First-principles data

Calculations on PdAuBi8 [C222] (-1% biaxial strain in the (100) plane) with rev-vdW-DF2 yield a density of states N(E) averaged over approximately E$_{F}$ ± 0.2 eV of 0.577 states/eV per atom.
Calculations on Zr2SnTiO8 [I-42m] with PBEsol+U yield a computed min. direct gap of 2.255 eV.
With GGA-PBE, we obtain for ReWO$_{6}$ [P4/mmm, #123] a calculated density of 7.014 g/cc, a ⟨d$_{NN}$⟩ of 1.893 Å, a lattice parameter a of 3.806 Å, a unit-cell parameter c of 7.616 Å and an average distance from the Re site to its 6 nearest neighbors of 1.894 Å.
Calculations on Ti$_{3}$SrBa$_{2}$O$_{9}$ [P3m1, #156] (+0.75% biaxial strain in the (001) plane) with rigid-ion Morse (force field) (remark: doubtful) yield an E$_{strain}$ of 1.589 meV atom⁻¹ and an average of the two in-plane principal stresses (tension taken as positive) of 2.699 GPa.